Calculated properties

When a vanadium-on-Ni substitution in L12 FeNi₃ (1 of 24 replaced) is calculated with WC (remark: doubtful), the density of electronic states g(E) within roughly 0.4 eV on either side of the Fermi level is 0.912 states/eV per atom, the degree of spin polarisation around EF is -53.32 %, the total magnetic moment per cell is 34.38 μB and the highest spin moment of any atom is 2.814 μB. We ran DFT-PBEsol on Cu5AgZnO8 [Immm] and found that its density of electronic states g(E) within roughly 0.4 eV on either side of the Fermi level is 0.475 states/eV per atom. When In₁₆Au₂AgNi₅ [I222] is calculated with DFT (r2SCAN), the density of electronic states g(E) within roughly 0.4 eV on either side of the Fermi level is 0.431 states/eV per atom and the mixing energy relative to Ag₃AuIn₈ and Ni₃AuIn₈ in the Ibam structure is 6.443 meV/atom. We ran DFT (r2SCAN) on a neutral Pt self-interstitial in GaPt₅P [P4/mmm] (28 atoms per supercell) and found that its density of electronic states g(E) within roughly 0.4 eV on either side of the Fermi level is 0.316 states/eV per atom. We ran hybrid DFT (HSE06) on a neutral vacant Mg site (site 1 of 3) in Y₄Mg₅Sr [P4/mmm] (40 atoms per supercell) and found that its density of electronic states g(E) within roughly 0.4 eV on either side of the Fermi level is 0.813 states/eV per atom. When PdCu₇Sr₈ [Pmm2] (intermediate defect pair) is calculated with DFT (r2SCAN), the density of electronic states g(E) within roughly 0.4 eV on either side of the Fermi level is 0.568 states/eV per atom. When substitutional Zn in fcc elemental iron (1 of 27 replaced) is calculated with optB88-vdW, the density of electronic states g(E) within roughly 0.4 eV on either side of the Fermi level is 1.351 states/eV per atom, the degree of spin polarisation around EF is -40.31 %, the total magnetic moment per cell is 66.32 μB and the highest spin moment of any atom is 2.575 μB. We ran DFT-PBEsol on a neutral vacant Nb site (next to 5 Al, 7 Co and 4 Nb) in AlCoNb [Amm2] (36 atoms per supercell) and found that its density of electronic states g(E) within roughly 0.4 eV on either side of the Fermi level is 0.922 states/eV per atom.